First-principles data

| crystal | system | method | remark | result |
|---|---|---|---|---|
| amorphous InGaZnO4 with 6.9 OH per nm² | Cl atom (bonded to Si, and to Zn of the surface) of intact adsorbed Si2Cl6, coverage 0.86 per nm² | r2SCAN+rVV10 | one small patch, and a learned potential made the glass; the surface is metastable, as it has a lower form; at best metastable, as a reacted form is lower; a bond of the surface opens | bond distance R(Cl–Si) 2.26 Å; r(Cl_ads–Zn_surf) 2.56 Å; z − z(top heavy atom of the adsorbate-free surface) 0.8 Å |
| bare RuAl(110) | Cl atom (in ClSi; bonded to Si) of reacted SiCl2 (split into ClSi (on Al and Ru) and Cl (on Al and Ru)), coverage 1.00 per nm² | r2SCAN+rVV10 | other products may be lower | bond distance R(Cl–Si) 2.05 Å; z − z(top heavy atom of the adsorbate-free surface) 3.8 Å |
| uncovered (111) face of copper | Cl atom (bonded to Si) of intact adsorbed SiH3Cl, at a coverage of 1.14/nm² | r2SCAN+rVV10 | at best metastable, as a reacted form is lower | bond distance R(Cl–Si) 2.11 Å; z − z(top heavy atom of the adsorbate-free surface) 2.8 Å |
| uncovered (0001) face of ruthenium | Cl atom (bonded to Si) of intact adsorbed SiCl4, at a coverage of 0.99/nm² | r2SCAN+rVV10 | at best metastable, as a reacted form is lower | bond distance R(Cl–Si) 2.02 Å; z − z(top heavy atom of the adsorbate-free surface) 5.4 Å |
| Si(100)-(2×1):Cl with Cl–Si–Si–Cl dimers | surface Cl atom (bonded to Si; level with the adsorbate-free surface's top heavy atom; one of 2 alike) beside reacted GaEt3 (split into C4H10ClGa (with Cl from the slab, with no bond to the surface) and C2H5 (on Si)), at a coverage of 0.85/nm² | r2SCAN+rVV10 | other products may be lower | bond distance R(Cl–Si) 2.06 Å |
| TiSi2(001) (Strukturbericht C54, clean surface) | Cl atom (bonded to Si, and to Ti of the surface) of intact adsorbed SiMe3Cl, at a coverage of 0.64/nm² | r2SCAN+rVV10 | the thin slab distorts; the surface is metastable, as it has a lower form; at best metastable, as a reacted form is lower | bond distance R(Cl–Si) 2.14 Å; r(Cl_ads–Ti_surf) 2.66 Å; z − z(top heavy atom of the adsorbate-free surface) 2.7 Å |
| uncovered (111) face of iridium | Cl atom (in Cl2Si; bonded to Si) of reacted SiHCl3 (split into Cl2Si (on Ir), H (on Ir) and Cl (on Ir)), at a coverage of 0.98/nm² | r2SCAN+rVV10 | other products may be lower | bond distance R(Cl–Si) 2.04 Å; z − z(top heavy atom of the adsorbate-free surface) 3.6 Å |
| uncovered (111) face of rhodium | Cl atom (in Cl2Si; bonded to Si) of reacted SiH2Cl2 (split into Cl2Si (on Rh) and 2 × H (on Rh)), at a coverage of 1.01/nm² | r2SCAN+rVV10 | other products may be lower | bond distance R(Cl–Si) 2.05 Å; z − z(top heavy atom of the adsorbate-free surface) 3.6 Å |
| hydroxylated monoclinic ZrO2(-111), with 4.5 bridging OH per nm² | Cl atom (in Cl3Si; bonded to Si) of the adsorbed product of the step O-H* + SiCl4 → O-SiCl3* + HCl, coverage 0.75 per nm² | r2SCAN+rVV10 | the product may have lower forms | bond distance R(Cl–Si) 2.03 Å; z − z(top heavy atom of the adsorbate-free surface) 3.4 Å |
| bare CoSi2(111), ending in a Si-Co-Si trilayer | Cl atom (bonded to Si and Co of the surface) of reacted SiHCl3 (split into Cl2Si (on Co and Si), H (on Si) and Cl (on Co and Si)), coverage 0.91 per nm² | r2SCAN+rVV10 | other products may be lower | r(Cl_ads–Si_surf) 2.19 Å; r(Cl_ads–Co_surf) 2.36 Å; z − z(top heavy atom of the adsorbate-free surface) 1.7 Å |
| AlN(10-10) (clean surface) | Cl atom (bonded to Si, and to Al of the surface; one of 2 alike) of intact adsorbed SiH2Cl2, at a coverage of 1.08/nm² | r2SCAN+rVV10 | at best metastable, as a reacted form is lower | bond distance R(Cl–Si) 2.08 Å; r(Cl_ads–Al_surf) 2.60 Å; z − z(top heavy atom of the adsorbate-free surface) 2.4 Å |
| MgO(100) (clean surface) | Cl atom (bonded to Si, and to Mg of the surface; one of 2 alike) of intact adsorbed SiH2Cl2, at a coverage of 0.71/nm² | r2SCAN+rVV10 | a bond of the surface opens | bond distance R(Cl–Si) 2.31 Å; r(Cl_ads–Mg_surf) 2.49 Å; z − z(top heavy atom of the adsorbate-free surface) 2.6 Å |
| NiAl(110) (clean surface) | Cl atom (bonded to Si; one of 2 alike) of intact adsorbed SiCl2, at a coverage of 1.08/nm² | r2SCAN+rVV10 | - | bond distance R(Cl–Si) 2.09 Å; z − z(top heavy atom of the adsorbate-free surface) 3.0 Å |
| bare NiSi(010), in the setting Pnma, whose b is the shortest axis | Cl atom (bonded to Si of the surface) of reacted SiMeCl3 (split into CH3Cl2Si (on Ni and Si) and Cl (on Si)), coverage 0.89 per nm² | r2SCAN+rVV10 | the thin slab distorts; the surface is metastable, as it has a lower form; other products may be lower | r(Cl_ads–Si_surf) 2.11 Å; z − z(top heavy atom of the adsorbate-free surface) 2.0 Å |
| uncovered (110) face of molybdenum | Cl atom (bonded to Si, and to Mo of the surface; one of 2 alike) of intact adsorbed Si(nPr)Cl3, at a coverage of 0.89/nm² | r2SCAN+rVV10 | at best metastable, as a reacted form is lower | bond distance R(Cl–Si) 2.08 Å; r(Cl_ads–Mo_surf) 2.73 Å; z − z(top heavy atom of the adsorbate-free surface) 2.8 Å |
| clean α-Al2O3(0001) surface | Cl atom (in Cl3Si; bonded to Si; one of 2 alike) of reacted SiCl4 (split into Cl3Si (on Al and O) and Cl (on Al)), at a coverage of 0.73/nm² | r2SCAN+rVV10 | other products may be lower | bond distance R(Cl–Si) 1.99 Å; z − z(top heavy atom of the adsorbate-free surface) 2.7 Å |
| (101)-oriented α-cristobalite SiO2 with a single-silanol surface concentration of 4.9 × 10¹⁴ cm⁻² | Cl atom (in Cl5Si2; bonded to Si; one of 5 alike) of the adsorbed product of the step O-H* + Si2Cl6 → O-Si(SiCl3)Cl2* + HCl (SiCl3 = trichlorosilyl), at a coverage of 0.61/nm² | r2SCAN+rVV10 | the product may have lower forms | bond distance R(Cl–Si) 2.05 Å; z − z(top heavy atom of the adsorbate-free surface) 2.3 Å |
| TiN(100) (clean surface) | Cl atom (in C3H7Cl2Si; bonded to Si, and to Ti of the surface; one of 2 alike) of reacted Si(nPr)Cl3 (split into C3H7Cl2Si (on Ti) and Cl (on Ti)), at a coverage of 0.86/nm² | r2SCAN+rVV10 | other products may be lower | bond distance R(Cl–Si) 2.23 Å; r(Cl_ads–Ti_surf) 2.66 Å; z − z(top heavy atom of the adsorbate-free surface) 2.6 Å |
| Si0.5Ge0.5(100)-p(2×2) (clean, asymmetric-dimer model) | Cl atom (bonded to Si of the surface) of reacted HCl (split into Cl (on Si) and H (on Ge)), at a coverage of 0.82/nm² | r2SCAN+rVV10 | one random arrangement of the alloy; other products may be lower | r(Cl_ads–Si_surf) 2.08 Å; z − z(top heavy atom of the adsorbate-free surface) 1.5 Å |
| uncovered (110) face of tungsten | Cl atom (bonded to Si, and to W of the surface; one of 3 alike) of intact adsorbed SiHCl3, at a coverage of 0.88/nm² | r2SCAN+rVV10 | at best metastable, as a reacted form is lower | bond distance R(Cl–Si) 2.05 Å; r(Cl_ads–W_surf) 2.80 Å; z − z(top heavy atom of the adsorbate-free surface) 2.8 Å |
| bare (0001) β-Si3N4 | Cl atom (bonded to Si of the surface) of reacted AlMe2Cl (split into Al (on N), 2 × CH3 (on Si) and Cl (on Si)), at a coverage of 0.67/nm² | r2SCAN+rVV10 | the surface is metastable, as it has a lower form; other products may be lower | r(Cl_ads–Si_surf) 2.06 Å; z − z(top heavy atom of the adsorbate-free surface) 1.6 Å |
| uncovered (111) face of aluminum | Cl atom (in Cl3Si; bonded to Si, and to Al of the surface) of reacted SiCl4 (split into Cl3Si (on Al) and Cl (on Al)), at a coverage of 0.91/nm² | r2SCAN+rVV10 | other products may be lower | bond distance R(Cl–Si) 2.19 Å; r(Cl_ads–Al_surf) 2.61 Å; z − z(top heavy atom of the adsorbate-free surface) 2.7 Å |